Formula & Symmetry & System & Theory & Remark & Isotropic ²⁹Si hyperfine parameter A_iso [MHz] & ²⁹Si anisotropic HFCC A_aniso (A∥ = A_iso + 2A_aniso) [MHz] \\
\hline
sinoite (Si₂N₂O) & - & O-Al pair (O_N–Al_Si), charge +1, spin 1/2, about C1 symmetry, nucleus: Si with 1 O at 1.60 Å and 3 N at 1.70 to 1.76 Å, 1.76 Å from the atom with the most spin & r2SCAN on HSE06 geometries & the isotropic part lacks core polarization & 21.7 & -0.28 \\
diamond cubic Si & - & O-Te pair (Oᵢ–Te_Si), charge +1, spin 1/2, about Cs symmetry, nucleus: Si with 3 Si at 2.32 to 2.35 Å and 1 Te at 2.68 Å, with the most spin, mean of 2 alike & DD-PBE0 on HSE06 geometries & probably depends on the cell's size; the isotropic part lacks core polarization & -22.5 & -12.5 \\
zinc-blende SiGe & F-43m & interstitial F next to interstitial O, an ordered alloy, charge 0, spin 1/2, about Cs symmetry, nucleus: Si with 1 O at 1.62 Å, 1 F at 1.69 Å and 2 Ge at 2.37 Å, 2.85 Å from the atom with the most spin & DD-PBE0 on HSE06 geometries & this charge is never the stable one; sensitive to the k-mesh; the isotropic part lacks core polarization & 1.85 & -4.53 \\
beta-SiC & - & Be-on-Si substitution, 3C polytype, charge -1, spin 1/2, about C3v symmetry, nucleus: Si with 4 C at 1.86 to 1.90 Å, 1.86 Å from the atom with the most spin, mean of 3 alike & PBEsol on HSE06 geometries & the isotropic part lacks core polarization & 17.5 & 0.22 \\
zircon-type ZrSiO₄ & - & vacancy-La pair (V_O–La_Zr), charge 0, spin 1/2, about Cs symmetry, nucleus: Si with 3 O at 1.61 to 1.62 Å, with the most spin & HSE06 & this charge is never the stable one; the isotropic part lacks core polarization & -524 & -42.9 \\
α-quartz SiO2 & P3221 & Mg on Si's site next to S on O's site, charge -1, spin 1/2, about C1 symmetry, nucleus: Si with 3 O at 1.61 Å and 1 S at 2.08 Å, 2.08 Å from the atom with the most spin & PBEsol on HSE06 geometries & the isotropic part lacks core polarization & 21.9 & -1.39 \\
HfSiO₄ & #141 & vacancy-Si pair (V_Hf–Si_Hf), charge 0, spin 1, about C1 symmetry, nucleus: Si with 4 O at 1.61 to 1.70 Å, 1.7 Å from the atom with the most spin & PBEsol on HSE06 geometries & the isotropic part lacks core polarization & 13.8 & -0.38 \\
monoclinic ZrO₂ & - & Si-Si pair (Si_Zr–Si_Zr), charge +1, spin 1/2, about C1 symmetry, nucleus: Si with 6 O at 1.77 to 1.90 Å, part of the defect, 5.01 Å from the atom with the most spin & DD-PBE0 on HSE06 geometries & the isotropic part lacks core polarization & -0.23 & -0.23 \\